First-principles data

| Compound | Space group | System | Method | Mean radial shift ⟨Δr⟩ of the defect's first neighbours (negative if inward) [angstrom] | Largest displacement magnitude among host-lattice atoms [angstrom] |
|---|---|---|---|---|---|
| Al$_8$CaMg$_3$ | #156 | neutral Al vacancy defect (site 4 of 4), 36-atom cell | r2SCAN meta-GGA | -0.029 | 0.163 |
| PtScZn | #63 | neutral Sc on the Zn site, 36-atom cell | r2SCAN meta-GGA | 0.057 | 0.126 |